Computed values

compound	symmetry	system	theory	remark	result
intermetallic BaMgGaSn2	I-4m2	-	MS0	-	electronic DOS in a window of about ±0.2 eV centered on the Fermi energy 0.453 states/eV per atom
V2MoCr	P4/mmm	(110) surface, 6.3 Å film	r²SCAN	-	electronic DOS in a window of about ±0.2 eV centered on the Fermi energy 1.197 states/eV per atom
Ti2ZnO	Cmcm	(001) surface, 6.2 Å film	r²SCAN	-	electronic DOS in a window of about ±0.2 eV centered on the Fermi energy 0.696 states/eV per atom
SrRuNiSi2 (strontium ruthenium nickel silicide)	I-4m2	-	r²SCAN	-	electronic DOS in a window of about ±0.2 eV centered on the Fermi energy 0.340 states/eV per atom
intermetallic Nb4W5(100) surface	I4/mmm	19.2 Å thick	LDA	-	electronic DOS in a window of about ±0.2 eV centered on the Fermi energy 0.747 states/eV per atom
intermetallic ZrCuSn(010) surface	Pnma	4.3 Å thick	PBEsol	-	electronic DOS in a window of about ±0.2 eV centered on the Fermi energy 0.866 states/eV per atom
intermetallic Mg3Au2Ag2	R-3m	-	HISS	-	electronic DOS in a window of about ±0.2 eV centered on the Fermi energy 0.244 states/eV per atom
intermetallic Mg2AuAg	-	slab cut parallel to the (110) plane, ca. 9 Å thick, outermost silver exchanged for palladium	rev-vdW-DF2	doubtful	electronic DOS in a window of about ±0.2 eV centered on the Fermi energy 0.384 states/eV per atom
TaWMo2P4	P3m1	(11-20) surface, 4.8 Å film	r²SCAN	-	electronic DOS in a window of about ±0.2 eV centered on the Fermi energy 0.438 states/eV per atom
intermetallic Nb4Mo	I4/m	-	mBEEF	-	electronic DOS in a window of about ±0.2 eV centered on the Fermi energy 1.141 states/eV per atom
intermetallic CoNiCu2(11-20) surface	R3m	6.2 Å thick	PBEsol	-	electronic DOS in a window of about ±0.2 eV centered on the Fermi energy 0.912 states/eV per atom; DOS spin polarization near EF -66.45 %; largest single-site spin moment (m_max) 1.879 μB
MnAlSi (manganese aluminum silicide)	P4/nmm	(001)-oriented surface, 5.7 Å thick	r²SCAN	-	electronic DOS in a window of about ±0.2 eV centered on the Fermi energy 0.495 states/eV per atom; DOS spin polarization near EF 3.38 %; largest single-site spin moment (m_max) 3.366 μB